First-principles data

1. Cd4Al6O13 (#148): r2SCAN meta-GGA K0 125 GPa
2. MoOF4 (#14): G₀W₀@r2SCAN minimum direct G0W0 band gap (r2SCAN starting point) 7.48 eV, r2SCAN-based G0W0 direct–fundamental gap difference 0.01 eV
3. Rb3Bi2(PO4)3 (#15): r2SCAN meta-GGA K0 47 GPa
4. Sc5Hf2Ta3Os10 (I4/mmm): r2SCAN meta-GGA K0 232 GPa